DFT results

zirconium(I) bromide (R-3m), +2.4% biaxial strain in the (0001) plane, other dimensions held / vdW-DF-cx / mean carrier speed at the Fermi energy: 1.596 10⁵ m/s / strain-induced change in total energy: 13.07 meV per atom / average in-plane normal stress (+ tensile, − compressive): 3.431 GPa
HfTi₂Nb₂N₅ (R3m) / DFT-PBEsol / ΔHf: -1.66 eV atom⁻¹